{"compound": "wurtzite GaN", "space_group": "P63mc", "system": "Al on Ga's site next to a vacancy of Ga, charge -2, spin 1/2, about C1 symmetry, nucleus: Ga with 4 N at 1.92 to 1.96 Å, 1.92 Å from the atom with the most spin", "method": "PBEsol on HSE06 geometries", "quadrupole coupling eQVzz/h of ⁶⁹Ga [MHz]": 13.5, "net spin on the atom (in its Voronoi cell) [electrons]": -0.002}